DFT results

r²SCAN+rVV10 predicts that one CO2 molecule in OSG (SiCOH) with two methyl groups per three Si atoms (modeled as Si27C18O45H54) (at one cell's bottleneck, centred 1.94 Å from the nearest atom of the undisturbed glass, closest contact O to H 2.41 Å, at the transition state) (remark: the glass is a bond-switching model; what the saddle joins is unconfirmed; the top is approximate, as no saddle converged) has a 7th highest harmonic eigenfrequency of the guest with the glass immobilised of 70 1/cm and a 8th highest harmonic eigenfrequency of the guest with the glass immobilised of 50 1/cm.
r²SCAN+rVV10 predicts that one CH4 molecule in compacted amorphous SiO2 (at one cell's bottleneck, in a ring of 7 Si and 7 O atoms, centred 1.84 Å from the nearest atom of the undisturbed glass, closest contact H to O 1.99 Å, at the transition state) (remark: the glass is a bond-switching model) has a highest harmonic frequency from the guest-only partial Hessian of 3310 1/cm, a 2nd largest harmonic wavenumber of the guest species with the host immobilized of 3250 1/cm, a 3rd highest harmonic frequency of the guest (host atoms fixed) of 3220 1/cm, a 4th highest harmonic eigenfrequency of the guest with the glass immobilised of 3110 1/cm, a 5th highest harmonic eigenfrequency of the guest with the glass immobilised of 1620 1/cm and a 6th highest harmonic eigenfrequency of the guest with the glass immobilised of 1610 1/cm.
r²SCAN+rVV10 predicts that one CH4 molecule in non-crystalline SiCN hydrogenated to 21 at.% H (cell formula Si46N32C26H28) (at one cell's bottleneck, in a ring of 7 Si, 5 C and 2 N atoms, centred 1.33 Å from the nearest atom of the undisturbed glass, closest contact H to H 1.50 Å, at the transition state) (remark: the glass is a bond-switching model; bonds of the glass change; for the intact gas, which may also react with the glass) has a highest harmonic frequency from the guest-only partial Hessian of 3300 1/cm, a 2nd largest harmonic wavenumber of the guest species with the host immobilized of 3260 1/cm, a 3rd highest harmonic frequency of the guest (host atoms fixed) of 3190 1/cm, a 4th highest harmonic eigenfrequency of the guest with the glass immobilised of 3060 1/cm, a 5th highest harmonic eigenfrequency of the guest with the glass immobilised of 1610 1/cm and a 6th highest harmonic eigenfrequency of the guest with the glass immobilised of 1580 1/cm.
r²SCAN+rVV10 predicts that one HCl molecule in methylated silica glass (SiCOH) with equal numbers of methyl groups and Si atoms (simulation cell Si22C22O33H66) (at one cell's lowest site, centred 2.51 Å from the nearest atom of the undisturbed glass, closest contact H to O 1.82 Å, at rest) (remark: the glass is a bond-switching model) has a highest harmonic frequency from the guest-only partial Hessian of 2600 1/cm, a 2nd largest harmonic wavenumber of the guest species with the host immobilized of 550 1/cm, a 3rd highest harmonic frequency of the guest (host atoms fixed) of 450 1/cm, a 4th highest harmonic eigenfrequency of the guest with the glass immobilised of 130 1/cm, a 5th highest harmonic eigenfrequency of the guest with the glass immobilised of 60 1/cm and a 6th highest harmonic eigenfrequency of the guest with the glass immobilised of 60 1/cm.
r²SCAN+rVV10 predicts that one He atom in fluorosilicate glass (SiOF) with 7% F (modelled as Si36F8O68) (at one cell's bottleneck, in a ring of 9 Si and 9 O atoms, centred 1.73 Å from the nearest atom of the undisturbed glass, closest contact He to F 2.23 Å, at the transition state) (remark: the glass is a bond-switching model) has a highest harmonic frequency from the guest-only partial Hessian of 410 1/cm and a 2nd largest harmonic wavenumber of the guest species with the host immobilized of 250 1/cm.
r²SCAN+rVV10 predicts that one CH4 molecule in H-free amorphous silicon oxycarbide with 9 at.% C (Si42C10O64 model) (at one cell's bottleneck, in a ring of 7 Si and 7 O atoms, centred 2.31 Å from the nearest atom of the undisturbed glass, closest contact H to O 2.12 Å, at the transition state) (remark: the glass is a bond-switching model) has a 13th highest harmonic eigenfrequency of the guest with the glass immobilised of 340 1/cm and a 14th highest harmonic eigenfrequency of the guest with the glass immobilised of 270 1/cm.
r²SCAN+rVV10 gives one NO molecule in amorphous SiN:H containing 20 at.% hydrogen (modeled as Si44N62H26) (at one cell's bottleneck, in a ring of 8 Si and 8 N atoms, centred 1.18 Å from the nearest atom of the undisturbed glass, closest contact N to N 1.94 Å, at the transition state) (remark: the glass is a bond-switching model; the search can miss sites where the gas takes an electron or reacts; for the intact gas, which may also react with the glass; the gas is partly an ion, which semilocal DFT favours) a highest harmonic frequency from the guest-only partial Hessian of 1670 1/cm, a 2nd largest harmonic wavenumber of the guest species with the host immobilized of 490 1/cm, a 3rd highest harmonic frequency of the guest (host atoms fixed) of 300 1/cm, a 4th highest harmonic eigenfrequency of the guest with the glass immobilised of 270 1/cm and a 5th highest harmonic eigenfrequency of the guest with the glass immobilised of 240 1/cm.
r²SCAN+rVV10 gives one CH4 molecule in phosphosilicate glass (PSG) with P:Si = 1:8 (Si32P4O74 model) (at one cell's lowest site, centred 3.07 Å from the nearest atom of the undisturbed glass, closest contact H to O 2.73 Å, at rest) (remark: the glass is a bond-switching model) a 7th highest harmonic eigenfrequency of the guest with the glass immobilised of 1320 1/cm, a 8th highest harmonic eigenfrequency of the guest with the glass immobilised of 1310 1/cm, a 9th highest harmonic eigenfrequency of the guest with the glass immobilised of 1300 1/cm, a 10th highest harmonic eigenfrequency of the guest with the glass immobilised of 300 1/cm, a 11th highest harmonic eigenfrequency of the guest with the glass immobilised of 190 1/cm and a 12th highest harmonic eigenfrequency of the guest with the glass immobilised of 160 1/cm.
r²SCAN+rVV10 gives one NO molecule in a-C:H with 36 at.% H (modeled as C96H54) (at one cell's lowest site, centred 2.25 Å from the nearest atom of the undisturbed glass, closest contact O to H 2.31 Å, at rest) (remark: the glass is a bond-switching model; the search can miss sites where the gas takes an electron or reacts) a highest harmonic frequency from the guest-only partial Hessian of 1840 1/cm, a 2nd largest harmonic wavenumber of the guest species with the host immobilized of 200 1/cm, a 3rd highest harmonic frequency of the guest (host atoms fixed) of 170 1/cm, a 4th highest harmonic eigenfrequency of the guest with the glass immobilised of 160 1/cm, a 5th highest harmonic eigenfrequency of the guest with the glass immobilised of 100 1/cm and a 6th highest harmonic eigenfrequency of the guest with the glass immobilised of 60 1/cm.
r²SCAN+rVV10 gives one H2 molecule in glassy Nb2O5 (at one cell's bottleneck, in a ring of 5 Nb and 5 O atoms, centred 1.75 Å from the nearest atom of the undisturbed glass, closest contact H to O 2.12 Å, at the transition state) (remark: a learned potential made the glass) a highest harmonic frequency from the guest-only partial Hessian of 4500 1/cm, a 2nd largest harmonic wavenumber of the guest species with the host immobilized of 920 1/cm, a 3rd highest harmonic frequency of the guest (host atoms fixed) of 640 1/cm, a 4th highest harmonic eigenfrequency of the guest with the glass immobilised of 430 1/cm and a 5th highest harmonic eigenfrequency of the guest with the glass immobilised of 320 1/cm.
r²SCAN+rVV10 predicts that one H2 molecule in glassy GeS2 (at one cell's bottleneck, in a ring of 9 Ge and 9 S atoms, centred 2.64 Å from the nearest atom of the undisturbed glass, closest contact H to S 2.81 Å, at the transition state) (remark: a learned potential made the glass; one of the path's saddles is unconfirmed, so the barrier may be too low) has a highest harmonic frequency from the guest-only partial Hessian of 4410 1/cm, a 2nd largest harmonic wavenumber of the guest species with the host immobilized of 490 1/cm and a 3rd highest harmonic frequency of the guest (host atoms fixed) of 180 1/cm.
r²SCAN+rVV10 predicts that one HF molecule in glassy Si4O5N2 (at one cell's bottleneck, in a ring of 6 Si, 1 N and 5 O atoms, centred 2.11 Å from the nearest atom of the undisturbed glass, closest contact H to O 1.55 Å, at the transition state) (remark: a learned potential made the glass; for the intact gas, which may also react with the glass) has a highest harmonic frequency from the guest-only partial Hessian of 3320 1/cm, a 2nd largest harmonic wavenumber of the guest species with the host immobilized of 960 1/cm, a 3rd highest harmonic frequency of the guest (host atoms fixed) of 640 1/cm, a 4th highest harmonic eigenfrequency of the guest with the glass immobilised of 330 1/cm and a 5th highest harmonic eigenfrequency of the guest with the glass immobilised of 280 1/cm.
r²SCAN+rVV10 gives one H2O molecule in amorphous organosilicate dielectric (SiCOH) with a CH2 bridge fraction of 0.25 (model composition Si32C16O48H32) (at one cell's lowest site, centred 2.22 Å from the nearest atom of the undisturbed glass, closest contact H to O 1.92 Å, at rest) (remark: the glass is a bond-switching model) a 7th highest harmonic eigenfrequency of the guest with the glass immobilised of 170 1/cm, a 8th highest harmonic eigenfrequency of the guest with the glass immobilised of 120 1/cm and a 9th highest harmonic eigenfrequency of the guest with the glass immobilised of 70 1/cm.
r²SCAN+rVV10 predicts that one Ar atom in amorphous HfO2 (at one cell's bottleneck, in a ring of 5 Hf and 5 O atoms, centred 1.43 Å from the nearest atom of the undisturbed glass, closest contact Ar to O 2.46 Å, at the transition state) (remark: a learned potential made the glass; bonds of the glass change) has a highest harmonic frequency from the guest-only partial Hessian of 350 1/cm and a 2nd largest harmonic wavenumber of the guest species with the host immobilized of 220 1/cm.
r²SCAN+rVV10 predicts that one CO molecule in SiO2 (amorphous, Si:OH = 6:1, model formula Si36O75H6) (at one cell's bottleneck, centred 2.33 Å from the nearest atom of the undisturbed glass, closest contact C to O 2.58 Å, at the transition state) (remark: the glass is a bond-switching model; what the saddle joins is unconfirmed) has a highest harmonic frequency from the guest-only partial Hessian of 2160 1/cm, a 2nd largest harmonic wavenumber of the guest species with the host immobilized of 310 1/cm, a 3rd highest harmonic frequency of the guest (host atoms fixed) of 240 1/cm, a 4th highest harmonic eigenfrequency of the guest with the glass immobilised of 160 1/cm and a 5th highest harmonic eigenfrequency of the guest with the glass immobilised of 90 1/cm.
r²SCAN+rVV10 gives one H2 molecule in glassy AlN (at one cell's bottleneck, in a ring of 4 Al and 4 N atoms, centred 1.72 Å from the nearest atom of the undisturbed glass, closest contact H to N 1.65 Å, at the transition state) (remark: a learned potential made the glass; for the intact gas, which may also react with the glass) a highest harmonic frequency from the guest-only partial Hessian of 3920 1/cm, a 2nd largest harmonic wavenumber of the guest species with the host immobilized of 1250 1/cm, a 3rd highest harmonic frequency of the guest (host atoms fixed) of 1040 1/cm, a 4th highest harmonic eigenfrequency of the guest with the glass immobilised of 750 1/cm and a 5th highest harmonic eigenfrequency of the guest with the glass immobilised of 610 1/cm.